Crystal & Symmetry & Method & Result \\
\hline
AlNi2Ti2Sb & I-42d, #122 & r²SCAN shifted to the HSE06 gap & refractive index at 589 nm (E ⊥ c) 4.81; refractive index n in the crystallographic c direction at λ = 589 nm 4.07 \\
C20H17NO8S2 & P1, #1 & r²SCAN+rVV10 shifted to the HSE06 gap & index of refraction at 589 nm along a principal axis tilted 44° from a 1.57; n at 589 nm along the indicatrix axis 39° from the crystallographic c axis 1.87; principal refractive index at 589 nm (24° from b) 1.92 \\